First-principles data

According to DFT (PBEsol), random vacancies on the Ta sublattice of trigonal Ta2N [P-3m1] (3.0 per 100 lattice sites, or 5% of the Ta sites) has an RMS atomic displacement from lattice sites of 0.05 Å and a largest principal strain against the perfect crystal at equal volume (in any cell, uncertain by up to 2 points) of 0.6 %.
At the DFT (PBEsol) level, random vacancies on the Si sublattice of hexagonal VSi2 [P6_222] (5.8 per 100 lattice sites, or 9% of the Si sites) shows an RMS atomic displacement from lattice sites of 0.08 Å and a largest principal strain against the perfect crystal at equal volume (in any cell, uncertain by up to 2 points) of 0.4 %.
At the DFT (PBEsol) level, randomly located oxygen interstitial defects (O_i) in tetragonal MoSi2 [I4/mmm] (3.2 per 100 lattice sites) shows an RMS atomic displacement from lattice sites of 0.10 Å, a largest principal strain against the perfect crystal at equal volume (in any cell, uncertain by up to 2 points) of 0.8 %, an average CN (interstitial–Si) of 2.1 and an average CN (interstitial–Mo) of 1.9.
According to DFT (PBEsol), chemical (antisite) disorder in orthorhombic TiSi [Pnma] (long-range order parameter 0.50, where 1 is ordered and 0 random) (remark: the lattice partly rebuilt itself on relaxing; a cell changed shape, which a film might not allow) has an RMS atomic displacement from lattice sites of 0.90 Å and a largest principal strain against the perfect crystal at equal volume (in any cell, uncertain by up to 2 points) of 16.0 %.
According to DFT (PBEsol), H randomly substituted for N in hexagonal TaN [P-6m2] (11.8 per 100 lattice sites, or 24% of the N sites) (remark: many defects may have changed form on relaxing; not fully relaxed) has an RMS atomic displacement from lattice sites of 0.34 Å and a largest principal strain against the perfect crystal at equal volume (in any cell, uncertain by up to 2 points) of 1.9 %.
According to DFT (PBEsol), O randomly substituted for N in tetragonal Mo2N [I4_1/amd] (12.0 per 100 lattice sites, or 36% of the N sites) (remark: the perfect host distorts too; even the perfect host changes shape in PBEsol, so it may not keep this structure; a cell changed shape, which a film might not allow) has an RMS atomic displacement from lattice sites of 0.11 Å and a largest principal strain against the perfect crystal at equal volume (in any cell, uncertain by up to 2 points) of 4.4 %.
At the DFT (PBEsol) level, random vacancies on the W sublattice of hexagonal WC [P-6m2] (2.9 per 100 lattice sites, or 6% of the W sites) shows an RMS atomic displacement from lattice sites of 0.05 Å and a largest principal strain against the perfect crystal at equal volume (in any cell, uncertain by up to 2 points) of 0.5 %.
According to DFT (PBEsol), randomly located carbon interstitial defects (C_i) in cubic NiSi2 [Fm-3m] (2.9 per 100 lattice sites) (remark: many defects may have changed form on relaxing) has an RMS atomic displacement from lattice sites of 0.20 Å, a largest principal strain against the perfect crystal at equal volume (in any cell, uncertain by up to 2 points) of 0.8 %, an average CN (interstitial–Si) of 3.1 and an average CN (interstitial–Ni) of 1.1.
According to DFT (PBEsol), randomly located hydrogen interstitial defects (H_i) in orthorhombic TiSi2 [Fddd] (6.2 per 100 lattice sites) has an RMS atomic displacement from lattice sites of 0.06 Å, a largest principal strain against the perfect crystal at equal volume (in any cell, uncertain by up to 2 points) of 0.3 %, an average CN (interstitial–Si) of 1.9 and an average CN (interstitial–Ti) of 2.
According to DFT (PBEsol), random vacancies on the Ti sublattice of cubic TiN [Fm-3m] (2.9 per 100 lattice sites, or 6% of the Ti sites) has an RMS atomic displacement from lattice sites of 0.06 Å and a largest principal strain against the perfect crystal at equal volume (in any cell, uncertain by up to 2 points) of 0.1 %.
At the DFT (PBEsol) level, N randomly substituted for C in cubic TaC [Fm-3m] (2.9 per 100 lattice sites, or 6% of the C sites) shows an RMS atomic displacement from lattice sites of 0.02 Å and a largest principal strain against the perfect crystal at equal volume (in any cell, uncertain by up to 2 points) of 0.2 %.
At the DFT (PBEsol) level, antisite disorder in NiAl [Pm-3m] (long-range order parameter 0.51, where 1 is ordered and 0 random) (remark: a cell changed shape, which a film might not allow) shows an RMS atomic displacement from lattice sites of 0.37 Å and a largest principal strain against the perfect crystal at equal volume (in any cell, uncertain by up to 2 points) of 7.9 %.
At the DFT (PBEsol) level, randomly placed interstitial C atoms in Mo [Im-3m] (12.0 per 100 lattice sites) shows an RMS atomic displacement from lattice sites of 0.23 Å, a largest principal strain against the perfect crystal at equal volume (in any cell, uncertain by up to 2 points) of 1.8 % and an average CN (interstitial–Mo) of 6.
According to DFT (PBEsol), random vacancies on the Al sublattice of cubic YAl2 [Fd-3m] (5.9 per 100 lattice sites, or 9% of the Al sites) has an RMS atomic displacement from lattice sites of 0.04 Å and a largest principal strain against the perfect crystal at equal volume (in any cell, uncertain by up to 2 points) of 0.5 %.
At the DFT (PBEsol) level, chemical (antisite) disorder in tetragonal TaAl3 [I4/mmm] (D022 structure, long-range order parameter 0.75, where 1 is ordered and 0 random) shows an RMS atomic displacement from lattice sites of 0.07 Å and a largest principal strain against the perfect crystal at equal volume (in any cell, uncertain by up to 2 points) of 2.5 %.
At the DFT (PBEsol) level, randomly placed interstitial O atoms in Al3Nb [I4/mmm] (D022 structure, 6.2 per 100 lattice sites) shows an RMS atomic displacement from lattice sites of 0.09 Å, a largest principal strain against the perfect crystal at equal volume (in any cell, uncertain by up to 2 points) of 1.4 %, an average CN (interstitial–Al) of 4.1 and an average CN (interstitial–Nb) of 1.